BaMgAg (Pnma), (001) surface, 4.5 Å film
functional: r²SCAN
⟨d_NN⟩: 2.922 Å
slab thickness between the outermost nuclei: 3.481 Å
minimum nearest-neighbour distance: 2.773 Å

ZrTi₂Pt₂NiGe₃ (Cm)
functional: GGA-PBEsol
formation enthalpy: -0.9 eV per atom

Sc₈Bi₃AsTe₄ (R3̄m), phosphorus replacing tellurium (site 1 of 2), 1 out of 8
functional: OFR2
DOS near E_F (about ±0.4 eV): 0.534 states/eV per atom

PdCoO₂ delafossite, niobium replacing cobalt, x_Nb = 25%
functional: GGA-PBEsol
spin polarization near E_F: 7.14 %
total spin moment per cell: 1.033 μ_B
largest on-site spin moment: 0.148 μ_B